* Sc$_2$In$_3$Ga$_3$N$_8$ [Cm], V$_{\mathrm{N}}^{×}$ (site 1 of 8), 32-atom cell: DFT-r2SCAN mean outward shift of the defect site's first shell of neighbours -0.077 Å, largest shift of a host atom 0.163 Å
* Sr$_2$Au$_4$CuSi$_3$ [P-4m2], V$_{\mathrm{Au}}^{×}$ (site 2 of 3), 30-atom cell, from the pure elements: DFT-PBEsol defect formation energy 1.35 eV
* LiH$_2$N [C2/c], freestanding sheet, 2 layers: rVV10 hole mass (harmonic mean over directions) 0.968 m_e
* orthorhombic lanthanum titanium trioxide, Zr$_{\mathrm{Ti}}$, 1 in 8: DFT-PBEsol (remark: doubtful: the cells may be in different spin or electronic states, so their differences needn't come from the stated change) density of states within about 0.4 eV of the Fermi level 0.476 states/eV per atom
* rutile molybdenum(IV) oxide [P4$_2$/mnm]: DFT-HSE06 (remark: doubtful: differences from other cells or methods may come from unequal k-meshes, smearings or other settings) largest spin moment on one atom 1.378 μB
* YCu4AlGa [I-4m2]: DFT-PBEsol density of states within about 0.4 eV of the Fermi level 0.346 states/eV per atom, energy of mixing from YCu4Al2 and YCu4Ga2 in the I4/mmm structure -6.253 meV/atom
* Ag2Cu7 [Immm]: EAM (force field) volume 13.1 Å³ per atom
* Hf$_2$V$_3$Rh [R-3m], neutral vanadium on the hafnium site, 24-atom cell, from the pure elements: DFT-r2SCAN defect formation energy 1.12 eV